Calculated properties

Within DFT-r2SCAN, CsICl6 in R-3m is found to have a calculated smallest direct gap of 2.439 eV.